a calculation of effective masses (r2SCAN on HSE06's structure, without spin-orbit coupling) gives Ba2TaO3N [Immm] an average effective mass of the heavier carrier (r2SCAN) of 0.41 mₑ. a calculation of effective masses (r2SCAN on HSE06's structure, without spin-orbit coupling) predicts that GaSiS [R3̄m] has an average effective mass of the heavier carrier (r2SCAN) of 0.48 mₑ.